ordered WGe₀.₂₅Si₁.₇₅ in No. 38
functional: DFT (LDA)
density of electronic states g(E) within roughly 0.4 eV on either side of the Fermi level: 0.143 states/eV per atom